r²SCAN on HSE06 geometries gives interstitial Fe in monoclinic HfO2 (P21/c) (charge 0, spin 1, about C1 symmetry, nucleus: Fe with 3 O at 1.96 to 2.04 Å and 4 Hf at 2.55 to 2.75 Å, part of the defect and with the most spin) (remark: transition-metal guests' couplings missed their lab check; the orbital term is left out, and may be large) an isotropic ⁵⁷Fe hyperfine coupling constant A_iso of -26.0 MHz and a ⁵⁷Fe dipolar hyperfine parameter A_dip (A∥ = A_iso + 2A_dip) of -6.46 MHz.
PBEsol on HSE06 geometries gives Fe(Si) in alpha-quartz silicon dioxide (charge 0, spin 2, about C2 symmetry, nucleus: Fe with 4 O at 1.74 to 1.76 Å, part of the defect and with the most spin) (remark: transition-metal guests' couplings missed their lab check; the orbital term is left out, and may be large) an isotropic ⁵⁷Fe hyperfine coupling constant A_iso of -12.5 MHz and a ⁵⁷Fe dipolar hyperfine parameter A_dip (A∥ = A_iso + 2A_dip) of 3.25 MHz.
DD-PBE0 on HSE06 geometries gives Fe(Si) in 4H-silicon carbide (4H polytype, charge +1, spin 3/2, on the hexagonal site of Si, about C3v symmetry, nucleus: Fe with 4 C at 1.94 to 1.95 Å, part of the defect and with the most spin) (remark: transition-metal guests' couplings missed their lab check; the ground state is unsure; the orbital term is left out, and may be large) an isotropic ⁵⁷Fe hyperfine coupling constant A_iso of -8.57 MHz and a ⁵⁷Fe dipolar hyperfine parameter A_dip (A∥ = A_iso + 2A_dip) of 3.49 MHz.
HSE06 hybrid DFT predicts that the (In(Si)–Fe(i)) defect complex in diamond cubic silicon (Fd-3m) (charge +1, spin 2, about Cs symmetry, nucleus: Fe with 9 Si at 2.41 to 2.85 Å and 1 In at 2.77 Å, part of the defect and with the most spin) (remark: transition-metal guests' couplings missed their lab check; the orbital term is left out, and may be large) has an isotropic ⁵⁷Fe hyperfine coupling constant A_iso of -12.1 MHz and a ⁵⁷Fe dipolar hyperfine parameter A_dip (A∥ = A_iso + 2A_dip) of 3.08 MHz.
DD-PBE0 on HSE06 geometries predicts that Fe(Zr) in monoclinic zirconium dioxide (charge -1, spin 5/2, about C1 symmetry, nucleus: Fe with 6 O at 1.96 to 2.34 Å, part of the defect and with the most spin) (remark: transition-metal guests' couplings missed their lab check; the orbital term is left out, and may be large) has an isotropic ⁵⁷Fe hyperfine coupling constant A_iso of -20.5 MHz and a ⁵⁷Fe dipolar hyperfine parameter A_dip (A∥ = A_iso + 2A_dip) of 0.10 MHz.